We ran rev-vdW-DF2 on Ti(NH3)CpCl adsorbed on N/Ti-terminated TiN(100) and found that its nearest-neighbour Ti_ads–N_surf distance is 2.02 Å, its d_min(Ti_ads-Ti_surf) is 2.94 Å, its nearest-neighbour Cl_ads–Ti_surf distance is 2.55 Å, its longest Ti-C bond length in the adsorbate is 2.40 Å, its maximum C-C bond length within the adsorbate is 1.44 Å and its Ti–Cl bond distance in the adsorbate is 2.42 Å.